Calculated properties

MnFe5Ni6 (space group P4/mmm), Co substituting for Ni (site 1 of 3), 16.7% Co by r²SCAN => lattice constant a 2.638 Å, lattice constant c 19.85 Å, mean distance from the doped site to its 12 nearest neighbours 2.499 Å, change in volume per atom 1.452 %
SrPb3S4 (space group Cmmm) by r²SCAN => lattice constant a 8.485 Å, lattice constant b 11.99 Å, lattice constant c 4.240 Å
TiMo5Pt2 (space group #115) by r²SCAN => lattice constant a 4.988 Å, lattice constant c 4.992 Å
LaPt2Ga (space group #62), aluminum-for-platinum substitution (5-fold site), 1 in every 16 substituted by r²SCAN => lattice constant a 7.218 Å, lattice constant b 4.375 Å, lattice constant c 10.50 Å, mean distance from the doped site to its 5 nearest neighbours 2.695 Å, change in volume per atom -0.349 %
Ag2B2SSe3 (space group #5) by HSE06 => lattice constant a 10.40 Å, lattice constant b 5.795 Å, lattice constant c 5.624 Å, density 5.762 g/cm³, mean distance to the nearest neighbour 2.147 Å, β of the conventional cell 120.5 °
LiMn3S4F2 (space group #164) by rVV10 => lattice constant a 3.430 Å, lattice constant c 15.81 Å
Ru2IrCo2 (space group Cm) by PBEsol => lattice constant a 4.539 Å, lattice constant b 2.622 Å, lattice constant c 10.55 Å, density 13.69 g/cm³, mean distance to the nearest neighbour 2.547 Å, mean distance from Ir to its 12 nearest neighbours 2.626 Å
TiAuAl (space group #107), silicon-for-aluminum substitution, 1 in every 9 substituted by r²SCAN => lattice constant a 2.929 Å, lattice constant c 11.24 Å, mean distance from the doped site to its 12 nearest neighbours 2.808 Å, change in volume per atom -0.572 %